DFT results

## wurtzite GaN (space group P63mc), As–As defect pair (As_N–As_N), charge +1, spin 1/2, about Cs symmetry, nucleus: Ga with 2 N at 1.87 Å and 2 As at 2.29 Å, 2.29 Å from the atom with the most spin
HSE06 hybrid DFT results
remark: the isotropic part lacks core polarization
A_iso(⁶⁹Ga): -48.0 MHz
anisotropic part (A∥ − a_iso)/2 of the ⁶⁹Ga hyperfine interaction: 28.7 MHz

## beta-Ga2O3, F–Ca defect pair (F_O–Ca_Ga), charge +1, spin 1/2, on the O site with 3 Ga at a mean 1.91 Å and the Ga site with 6 O at a mean 2.00 Å, about C1 symmetry, nucleus: Ga with 6 O at 1.93 to 2.07 Å, 2.07 Å from the atom with the most spin
HSE06 hybrid DFT results
remark: the isotropic part lacks core polarization
A_iso(⁶⁹Ga): -43.3 MHz
anisotropic part (A∥ − a_iso)/2 of the ⁶⁹Ga hyperfine interaction: -0.53 MHz

## zincblende GaAs, Fe at an interstitial site (Fe_i), charge +2, spin 2, about C3v symmetry, nucleus: Ga with 4 As at 2.43 to 2.52 Å and 1 Fe at 3.00 Å, 3.0 Å from the atom with the most spin, mean of 3 alike
DD-PBE0 on HSE06 geometries results
remark: the isotropic part lacks core polarization
A_iso(⁶⁹Ga): 5.32 MHz
anisotropic part (A∥ − a_iso)/2 of the ⁶⁹Ga hyperfine interaction: 0.19 MHz

## w-AlN, Zr–Ga defect pair (Zr_Al–Ga_Al), charge 0, spin 1/2, about Cs symmetry, nucleus: Ga with 4 N at 1.92 to 1.96 Å, part of the defect, 3.32 Å from the atom with the most spin
r²SCAN on HSE06 geometries results
remark: the isotropic part lacks core polarization; in a test radical the isotropic part was over 25% off the all-electron value
A_iso(⁶⁹Ga): 122 MHz
anisotropic part (A∥ − a_iso)/2 of the ⁶⁹Ga hyperfine interaction: 4.40 MHz

## zincblende GaP (space group F-43m), H–Mg defect pair (H_i–Mg_Ga), charge -1, spin 1/2, about Cs symmetry, nucleus: Ga with 4 P at 2.35 to 2.36 Å, 3.87 Å from the atom with the most spin
PBEsol on HSE06 geometries results
remark: this charge is never the stable one; the isotropic part lacks core polarization
A_iso(⁶⁹Ga): 132 MHz
anisotropic part (A∥ − a_iso)/2 of the ⁶⁹Ga hyperfine interaction: 4.58 MHz